Calculated properties

Q: What does r2SCAN + T-matrix and Boltzmann transport give for a Cr substitutional on In (Cr_In) in indium monophosphide (InP) (neutral, 3 unpaired electrons) (remark: this method missed its lab check; leaves out scattering by the defect's spin or reorientation; rough, as it's largely extrapolated to long waves; rough, as its electronic state depends on the k-points)?
A: The lattice thermal conductivity at 300 K for a defect concentration of 1 × 10²¹ cm⁻³ is 2.77 W/mK.

Task: estimate the ωB97M-V/SMD//B3LYP-D4 with no outer waters result for [Ge(C3H2O4)(H2O)] in water (trigonal pyramidal, singlet, ligand bound by 2 carboxyl O; ligand, in any protonation state: malonate).
Answer: HOMO eigenvalue -10.138 eV, energy of the lowest unoccupied molecular orbital (which may be diffuse) 0.635 eV, implicit-solvent free energy of solvation -140.6 kJ mol⁻¹ and electric dipole moment 11.82 D

Task: estimate the hybrid DFT (HSE06) result for N on O's site in theta-Al2O3 (C2/m) (on the O site with 3 Al neighbours at a mean 1.83 Å, net spin 1 μB at charge +2 and 0 μB at charge +1, in a metastable form at charge +1).
Answer: configuration-coordinate difference ΔQ between the q = +2 and q = +1 equilibrium geometries 2.76 amu^½ Å and ΔR_max between charge states +2 and +1 0.40 Å

Task: estimate the CCSD(T)//ωB97X-D3(BJ) result for the gas-phase ligand exchange SiH2ClCH3 + SiH4 → SiH3Cl + SiH3CH3 (remark: not checked against measurements).
Answer: activation enthalpy at 298 K relative to the separated reactants on the singlet surface 277.9 kJ mol⁻¹

Q: What does HSE06 on r2SCAN geometries give for the recoil ejection of Al from the surface of AlN(10-10), with one F on each top Al and one H on each top N (kick along the outward normal to the Al atom, which has 4 Al-N bonds to the surface and lies 2.45 Å below the highest atom, 0.93 nm² cell at 0 K) (remark: not checked against measurements)?
A: The energy required to fully detach neutral Al without re-optimisation of any atomic positions is 14.09 eV.

Task: estimate the RPBE + harmonic transition-state theory on rescaled rev-vdW-DF2 geometries and vibrations result for Cl outdiffusion at θ-CuAl2(001) (Al termination) (1.4 Cl atoms/nm², from its most stable site 2.15 to 5 Å deep to that up to 2.15 Å deep) (remark: not checked against measurements; metastable, as a structure with a displaced host atom lies lower).
Answer: decadic logarithm of the 200 °C rate coefficient in s⁻¹ 6.1, decadic logarithm of the 300 °C rate coefficient in s⁻¹ 7.2 and decadic logarithm of the 400 °C rate coefficient in s⁻¹ 8.0

Q: What does ωB97X-D3(BJ) give for the reactant complex of the gas-phase insertion RhCl3 + SiF2 → Rh(SiClF2)Cl2 (singlet)?
A: The Rh-Cl internuclear distance for the bond broken in going from reactants to products is 2.20 Å, the Mayer bond order (MBO) of the Rh–Cl bond cleaved during the reaction is 0.93, the d(Rh–Si) for the bond formed by the reaction is 3.19 Å, the Mayer bond index of the Rh-Si bond that the reaction creates is 0.05, the d(Si–Cl) for the bond formed by the reaction is 2.63 Å and the Mayer bond index of the Si-Cl bond that the reaction creates is 0.35.

Task: estimate the RPBE on rescaled r2SCAN geometries result for interstitial He (He_i) diffusion in AlCTi2 (P6_3/mmc) (remark: not checked against measurements).
Answer: energy barrier to diffusion parallel to the (001) plane uncorrected for zero-point vibrations 0.41 eV and ZPE-corrected (001) in-plane migration barrier (ZPE from r2SCAN) 0.41 eV

Task: estimate the ωB97X-D3(BJ) result for the gas-phase reaction Mo(CH2CHCH2)4 + CH3OH → Mo(CH2CHCH2)3(CH3O) + CH3CHCH2.
Answer: d(Mo-C) for the reacting bond of reactant 1 2.29 Å, Mayer bond order of the reacting Mo-C bond in the first reactant 1.93, q(Mo) (Hirshfeld, reactant 1) 0.48 e, R_H–O (reacting bond in reactant 2) 0.96 Å and Mayer bond order of the reacting H-O bond in the second reactant 0.98

Q: What does rev-vdW-DF2//r2SCAN+rVV10 give for the reaction ZnEt* → Zn* + Et* (further dissociation; following ZnEt2 → ZnEt* + Et*; the grafted Zn is bonded to one Ge of the surface) on bare Ge(100) with asymmetric dimers in a p(2×2) arrangement (1.28 nm² cell) (remark: not checked against measurements)?
A: The net energy change on reaction, ΔE is -0.43 eV.

Task: estimate the DFT (r2SCAN) result for B on N's site in wurtzite GaN (P63mc) (charge -1, 1 unpaired electron).
Answer: distance between B and its nearest Ga neighbour 1.98 Å, spring constant for stretching between boron and the closest gallium atom 10.8 eV/Å², boron–gallium separation for the 2nd to 3rd closest neighbouring gallium atoms 1.98 Å, bond-stretching force constant between boron and each of its 2nd to 3rd closest gallium atoms 9.8 eV/Å², 4th shortest B–Ga interatomic distance 2.01 Å and bond-stretching force constant k between B and its 4th closest Ga atom 8.0 eV/Å²

Q: What does DFT-PBEsol give for the band of the symmetric Pt-C stretch of CH3 bonded to Pt (one mode per cell) at the reacting site after the step Pt(MeCp)Me3 → Pt(MeCp)Me2* + Me* on pristine Ir(111) (1.0 nm² cell) (remark: not checked against measurements; other bonds also changed, which the equation doesn't show; the product may have lower forms)?
A: The IR intensity per cell with the field normal to the surface is 0.1 km/mol.

Task: estimate the rev-vdW-DF2 result for an ordered monolayer of the thiol C18H38S (R-SH → RS* + ½ H2, R = octadecyl) on clean nickel (111) surface (4.81 molecules per nm², 1 per cell) (remark: not checked against measurements).
Answer: average reaction energy per adsorbate (uncoated surface and gas as reference, negative = favourable) -3.10 eV, reaction energy per unit area relative to the uncoated surface and gas-phase molecules (negative = favorable) -14.9 eV/nm² and bare-surface work function Φ_0 5.38 eV

Q: What does hybrid DFT (HSE06) give for N on O's site near the interface of amorphous Al2O3 on amorphous InGa3Zn2O8 (0.2 Å into the amorphous InGa3Zn2O8 from interface 1) (remark: one site in one model; a nearby site is lower; a lower state of another sort isn't counted; includes a wider rearrangement of the stack; this method missed its lab check)?
A: The ε(+3/+2) − E_VBM, a-InGa3Zn2O8 is 1.76 eV.

Q: What does detailed balance with unit sticking on rev-vdW-DF2 give for CH3N(CH3)CH2C(CH3)O adsorbed on Al/Cu-terminated η2-CuAl(001) (axes b < c < a) (remark: this method missed its lab check on binding energies)?
A: The log10(k_des/s⁻¹) at 200 °C is -8.7, the log10(k_des/s⁻¹) at 300 °C is -3.6 and the log10(k_des/s⁻¹) at 400 °C is -0.1.

Q: What does PBEsol on r2SCAN geometries give for Zr diffusion via vacancies in AlCTa2 (P6_3/mmc) (starting from Zr on Al's site and a vacancy of Al, whose lowest pair has Zr moved to Ta's site) (remark: not checked against measurements; the host rearranges differently round the pair and the lone vacancy)?
A: The E_b(solute–vacancy), with E_b > 0 for attraction is 0.14 eV.

Task: estimate the rev-vdW-DF2//r2SCAN+rVV10 result for the etch step (*N)2Si(OH)2 + H2O(g) → (*N)Si(OH)3 + *NH (H2O breaking the Si-N back bond, with a neighbouring group of the surface as the proton's relay; once the site has reacted with 1 H2O) on amorphous Si3N4 surface terminated with 4.3 NH2 and 4.3 NH per nm² (at the Si that starts bonded to O at 1.65, O at 1.66, N at 1.74 and N at 1.74 Å, whose 1.74 Å bond breaks, 1.16 nm² cell) (remark: r2SCAN+rVV10 missed its lab check on barriers; its edge-sharing tetrahedra may be unusually reactive; one patch of a glass that a learned potential made; one site of one small amorphous model; the surface is metastable, as it has a lower form).
Answer: energy barrier from the adsorbed reactants to the transition state 1.40 eV, transition-state energy relative to the separated reactants 0.71 eV, E_a,rev 1.57 eV and largest energy rise from any state to a later one on the reaction profile (overall barrier) 1.40 eV

Q: What does binary-encounter-Bethe (BEB) theory on G0W0 levels//ωB97X-D3(BJ) give for gaseous SiMe2(OMe)2 (name: dimethoxydimethylsilane) (remark: not checked against measurements)?
A: The total electron-impact ionization cross section Q_ion(100 eV) is 18.5 Å², the total electron-impact ionization cross section Q_ion(200 eV) is 14.8 Å², the total electron-impact ionization cross section Q_ion(500 eV) is 8.77 Å² and the total electron-impact ionization cross section Q_ion(1000 eV) is 5.33 Å².

Task: estimate the DFT (r2SCAN) result for an O atom (neighbours Ga at 1.85 Å (which has 5 O), Zn at 1.89 Å (4 O), Ga at 1.90 Å (5 O); 3.61 Å from the defect) at interstitial H (charge -1; as H on metal; nearest metals Zn at 1.7 Å, Ga at 1.7 Å, Zn at 2.7 Å, Zn at 3.0 Å and Zn at 3.1 Å) in amorphous Ga-Zn mixed oxide with a molar Ga-to-Zn ratio of 1:2 (remark: not checked against measurements; a learned potential made the glass; usually not the lowest form at this charge; without the cell's charged background, about 0.2 eV higher per unit of positive charge; with the core hole its sign may differ).
Answer: initial-state contribution to the O 1s binding energy shift from the average over O atoms in the defect-free film -0.36 eV and change in the atom's initial-state O 1s binding energy on introducing the defect -0.42 eV

Task: estimate the DFT (r2SCAN) result for an interstitial H atom near the interface of a HfO2 layer on Si(001) (0.5 Å into the Si from interface 2, the lower (001) face of Si against HfO2, bonded to 1 O at charge +1, bonded to 2 Hf at charge -1) (remark: one site in one model; its depth differs with its charge; the same calculation in HSE06 missed its lab check).
Answer: (+1/-1) charge transition level above the Si VBM 0.59 eV

Task: estimate the HSE06 on r2SCAN geometries result for an In atom (bonded to 5 O; to 6 O without the defect; 3.80 Å from the defect) at interstitial H (charge -1; as H on metal; nearest metals Zn at 1.7 Å, Zn at 1.8 Å, In at 2.9 Å, Zn at 3.0 Å and Zn at 3.2 Å) in amorphous In-Zn oxide (In:Zn = 1:2) (remark: such values missed their lab check, which had only other elements; a learned potential made the glass; usually not the lowest form at this charge).
Answer: QCC C_Q for In-115 148 MHz

Q: What does rev-vdW-DF2 on r2SCAN+rVV10 geometries give for one CH4 molecule on free-standing graphene with a six-atom pore (one ring) (dissociated and chemisorbed) (remark: one such state, which may not be the lowest)?
A: The largest antiparallel atomic moment, magnitude in the PAW sphere is 0.52 Bohr magnetons and the largest on-site moment in the PAW sphere, magnitude is 0.52 Bohr magnetons.

Q: What does DFT (r2SCAN) give for an O atom (bonded to 2 In, 1 Ga and 1 Zn; 3.82 Å from the defect) at interstitial H (charge +1; as a hydroxyl; nearest metals Zn at 2.4 Å, In at 2.7 Å, In at 2.7 Å, Zn at 2.9 Å and Zn at 3.0 Å) in amorphous In-Ga-Zn oxide (In:Ga:Zn = 2:1:3) (remark: not checked against measurements; a learned potential made the glass; without the cell's charged background, about 0.2 eV higher per unit of positive charge; with the core hole its sign may differ)?
A: The initial-state contribution to the O 1s binding energy shift from the average over O atoms in the defect-free film is 1.02 eV and the change in the atom's initial-state O 1s binding energy on introducing the defect is 0.55 eV.

Task: estimate the DD-PBE0 on HSE06 geometries result for the N-Ga pair (N_As–Ga_As) in gallium monoarsenide (GaAs) (charge -1, spin 1/2, about C1 symmetry, nucleus: Ga with 1 N at 2.07 Å, 1 Ga at 2.43 Å and 2 As at 2.56 to 2.59 Å, 2.43 Å from the atom with the most spin) (remark: the isotropic part lacks core polarization).
Answer: ⁶⁹Ga isotropic hyperfine coupling 73.2 MHz and dipolar hyperfine coupling T(⁶⁹Ga) (A∥ = A_iso + 2T) 9.84 MHz